crystal; space group; method; density of states within about 0.2 eV of the Fermi level [states/eV per atom]
orthorhombic Zr3N2; Immm, no. 71; DFT-HSE06; 0.332